DFT results

| compound | case | functional | remark | energy of mixing from BiSbSeTe2 and ScSbSeTe2 as such sheets [meV/atom] |
|---|---|---|---|---|
| ScBiSb2Se2Te4 | sheet | vdW-DF-cx | doubtful: it includes the strain energy of another functional's geometry | 14.13 |